Calculated properties

compound; system; functional; remark; result
m-Hf0.5Zr0.5O2 (010) slab in vacuum (P21/c, 4 cation layers); bare, with alternating planes of hafnium and zirconium; one-shot HSE06 on r2SCAN+rVV10 orbitals and geometries; "not checked against measurements; the film left that phase as it relaxed, and what it became depends on the search"; "surface excess energy per unit area relative to the parent crystal, averaged over both sides 1.148 J/m²; relative energy ΔE referenced to monoclinic P21/c bulk 475.7 meV per cation"
a free-standing (101) film of 8 cation layers cut from polar orthorhombic (Pca21) ZrO2; polar axis c, bare; r2SCAN on r2SCAN+rVV10 geometries; "not checked against measurements; includes the effect of the field from its faces' net charge; it may have no barrier to the lower form; only metastable"; "surface excess energy per unit area relative to the parent crystal, averaged over both sides 1.901 J/m²; relative energy ΔE referenced to monoclinic P21/c bulk 600.0 meV per cation"
a free-standing (101) film of 8 cation layers cut from polar orthorhombic (Pca21) HfO2; polar axis c, with 1 HF taken up on each face per 36 Å² cell; r2SCAN+rVV10; "not checked against measurements; includes the effect of the field from its faces' net charge"; "surface excess energy per unit area relative to the parent crystal and gaseous HF at 0 K, averaged over both sides 1.005 J/m²; energy with respect to the bulk monoclinic (P21/c) phase and isolated HF at 0 K 330.1 meV per cation; adsorption energy per HF relative to the bare film (negative if favorable) -3.100 eV"